Computed values

- Bi2FeGaO6 (R3): DFT-PBE effective mass of electrons 4.63 mₑ
- Mo4S7Se (P3m1), 1 GPa: PBE+D3(BJ) effective mass of electrons 0.61 mₑ
- Ba2SrTi3O9 (Pm), +2.4% (001) biaxial strain, out-of-plane dimension fixed: r2SCAN+rVV10 effective mass of electrons 0.85 mₑ
- Tl2SnPbI6 (P4/mmm): DFT-PBEsol effective mass of electrons 0.09 mₑ
- NbW2ReS8 (Pmm2), ε_[001] = +0.8%, uniaxial: rev-vdW-DF2 effective mass of electrons 0.67 mₑ
- CaPbF4 (R-3m): DFT-PBEsol effective mass of electrons 0.59 mₑ
- Cs2ThF6 (P-62m): DFT-PBEsol effective mass of electrons 0.98 mₑ
- Ag4Br3Cl (Pm-3m): revPBE effective mass of electrons 0.22 mₑ